Simulation summary

DFT-r2SCAN gives a neutral Ag-on-Pt antisite in Mo9Pt2Ag (P2/m) (24-atom cell) an average DOS within approximately ±0.4 eV of the Fermi level of 0.708 states/eV per atom.

HISS predicts that Ga$_\text{i}^{×}$ in Ba$_4$Ga$_2$O (No. 11) (supercell size: 28 atoms) has an average DOS within approximately ±0.4 eV of the Fermi level of 0.526 states/eV per atom.

r²SCAN-L predicts that Hf$_3$RhCu$_2$Al$_3$ (No. 157) has an average DOS within approximately ±0.4 eV of the Fermi level of 0.614 states/eV per atom.

r²SCAN+SOC predicts that Zr$_\text{Pt}^{×}$ in ZrPtGa (No. 194) (supercell size: 36 atoms) has an average DOS within approximately ±0.4 eV of the Fermi level of 0.556 states/eV per atom.

DFT-PBEsol gives In$_\text{Ga}$ in MnGaGe (No. 129) (1/8 substitution) an average DOS within approximately ±0.4 eV of the Fermi level of 0.587 states/eV per atom, a degree of spin polarisation around E$_F$ of -38.20 %, a M$_{tot}$ per cell of 13.55 μB and a largest on-site spin moment of 1.894 μB.

DFT-r2SCAN gives WMn$_2$Pt$_9$ (No. 123) an average DOS within approximately ±0.4 eV of the Fermi level of 0.650 states/eV per atom, a degree of spin polarisation around E$_F$ of 19.44 % and a largest on-site spin moment of 4.166 μB.

r²SCAN+SOC gives W$_\text{Mn}$ in beta-NiMn (12.5% W-doped) an average DOS within approximately ±0.4 eV of the Fermi level of 0.687 states/eV per atom, a M$_{tot}$ per cell of 34.03 μB, a largest on-site spin moment of 3.895 μB and a max. abs. orbital moment on a single atom of 0.103 μB.

DFT-HSE06 predicts that Mg$_\text{Ni}$ in infinite-layer LaNiO$_2$ (1/8 substitution) has an average DOS within approximately ±0.4 eV of the Fermi level of 0.068 states/eV per atom, a degree of spin polarisation around E$_F$ of 12.67 %, a M$_{tot}$ per cell of 1.048 μB and a largest on-site spin moment of 1.090 μB.

DFT-r2SCAN gives Ga$_\text{B}$ (3-fold site) in Ti$_3$B$_4$ (No. 12) (1/20 substitution) an average DOS within approximately ±0.4 eV of the Fermi level of 0.360 states/eV per atom.

DFT (LDA) predicts that Zn$_\text{Ge}$ in L12 Fe$_3$Ge (25% Zn-doped) has an average DOS within approximately ±0.4 eV of the Fermi level of 0.784 states/eV per atom, a degree of spin polarisation around E$_F$ of -49.37 %, a M$_{tot}$ per cell of 26.72 μB and a largest on-site spin moment of 2.270 μB.

optPBE-vdW predicts that Pd substituting for Ag (next to 2 Ag, 6 Al, 2 Mo and 2 Nb) in NbMoAg2Al4 (Pmm2) (1 in 8) has an average DOS within approximately ±0.4 eV of the Fermi level of 0.661 states/eV per atom.

DFT-HSE06 gives As$_\text{P}$ in Y$_8$ZnP$_3$Te$_4$ (No. 166) (1/6 substitution) an average DOS within approximately ±0.4 eV of the Fermi level of 0.329 states/eV per atom.